Calculated properties

At the r²SCAN+rVV10 level, the reaction N(surface) + 3/2 Cl2(g) → 3 Cl(surface) + 1/2 N2(g) on AlN(10-10), starting from the clean surface, with 1.1 N per nm² each exchanged for 3 Cl (0.93 nm² supercell) (remark: not checked against measurements) shows a mean reaction energy (from zero up to this coverage) of -7.35 eV.
According to r²SCAN+rVV10, w-Al0.67Sc0.33N with 12.5% Ge and 4.17% compensating vacancies on the cation sublattice (zero pressure, single Al24Sc16Ge6N48 SQS realization, uniform (no nucleation or domain walls) switching through the layered hexagonal structure) has a volume per cation site (at the transition state) of 22.07 Å³, a c/a ratio (at the transition state) of 1.254 and a calculated band gap (at the transition state) of 2.25 eV.
According to B2GP-PLYP-D3(BJ)//ωB97X-D3(BJ), the gas-phase dissociation MoF5(NHtBu) → MoF4(NHtBu) + F (remark: not checked against measurements) has a bond dissociation energy at 0 K of 3.35 eV.
According to r²SCAN+rVV10, the reaction O-[C4H12NSi]* + Mo(NtBu)2(NMe2)2 → O-Mo(NtBu)2(NMe2)* + [C4H12NSi]NMe2 (Mo(NtBu)2(NMe2)2 = bis(tert-butylimido)bis(dimethylamido)molybdenum) at a full inhibitor layer of bis(dimethylamino)dimethylsilane (bound by SiMe2(NMe2)2 + H* → SiC4H12N* + C2H7N; 2.1 per nm²) on a-SiO2 slab with 4.1 surface OH per nm² (surface cell area 1.45 nm²) (remark: not checked against measurements; one patch of a glass that a learned potential made; the slab has a lower form) has a reaction energy (from the separated reactants to the adsorbed products) of 0.53 eV and a reaction energy (from the separated reactants to the separated products) of 0.18 eV.